First-principles data

Compound  System  Functional  Remark  Result
hydroxylated α-cristobalite SiO2(101) (single silanols, 4.9 OH/nm²)  reaction Mg-O-H* + LaCp3 → Mg-O-La(C5H5)2* + CpH (next cycle's ligand exchange; following O-H* + MgCp2 → O-Mg(C5H5)* + CpH and then O-Mg(C5H5)* + H2O → O-Mg(OH)* + CpH; the grafted Mg is bonded to two O and one OH of the surface), 1.63 nm² surface cell  transition-state theory on r2SCAN+rVV10  this method missed its lab check on barriers; the reference surface relaxed to a lower form; the starting fragment isn't quite the equation's  log10 of the rate constant (s⁻¹) for reaction from the adsorbed state at 100 °C 8.4; log10 of the rate constant (s⁻¹) for reaction from the adsorbed state at 200 °C 9.3; log10 of the rate constant (s⁻¹) for reaction from the adsorbed state at 300 °C 9.9; log10 of the rate constant (s⁻¹) for reaction from the adsorbed state at 400 °C 10.3
(100)-oriented Si0.5Ge0.5 with a 2×1 surface whose dimer atoms each carry one F  etch step (*GeF)(*Si)2SiF + HF(g) → (*Si)2SiF2 + *GeHF (HF breaking the Si-Ge dimer bond), scission of the 2.47 Å bond at the Si center initially coordinated by one F (1.60 Å), two Si (2.35, 2.36 Å) and one Ge (2.47 Å), 1.22 nm² cell  transition-state theory on HSE06-D3(BJ)//r2SCAN+rVV10 with a ωB97M-V cluster correction  r2SCAN+rVV10 missed its lab check on barriers; one random arrangement of the alloy  log10 of the rate constant in s⁻¹ for reaction from the adsorbed state at 25 °C -10.8; log10 of the rate constant in s⁻¹ for reaction from the adsorbed state at 250 °C -0.7; log10 of the rate constant in s⁻¹ for reaction from the adsorbed state at 600 °C 4.7